We ran PBEsol with spin–orbit coupling + Landauer transport on S impurity at the fcc Ir Σ9 (114)[1-10] symmetric tilt GB (interstitial, 3.19 solute atoms per nm²) (remark: the same calculation in r2SCAN missed its lab check on pure metals' clean boundaries; a lower structure may exist; the solute changed the boundary's structure; may not be converged) and found that its additional specific resistance due to the solute is 0.131 fΩ m², its Sharvin-corrected specific resistance is 0.716 fΩ m², its mean electron reflectivity is 58.2 % and its ballistic Landauer conductance per unit area is 0.8138 ×10¹⁵ S/m².